| formula | space group | system | functional | remark | conduction band minimum below the vacuum level [eV] |
|---|---|---|---|---|---|
| ScIrO4 | P2_1/c, monoclinic | (010) surface plane, film 7.6 angstroms in thickness | HISS+SOC | doubtful | 6.33 |